DFT results

N12 gives aluminum incorporated on the cobalt sublattice in inverse Heusler CoGaMn₂ (1 out of 8) (remark: doubtful) a density of states within about 0.4 eV of the Fermi level of 0.678 states/eV per atom, a spin polarisation near the Fermi level of 48.19 %, a net spin moment of the cell of 16.01 μB and a largest spin moment on one atom of 2.418 μB.

DFT (PBEsol) gives Al₃Ir₂La₂ (No. 12) a density of states within about 0.4 eV of the Fermi level of 0.593 states/eV per atom, a shear modulus (Hill average) of 45.72 GPa, a Young's modulus (Hill average) of 119.9 GPa, a Poisson's ratio (Hill average) of 0.311, a longitudinal speed of sound in a polycrystal of 4.386 km/s and a transverse speed of sound in a polycrystal of 2.297 km/s.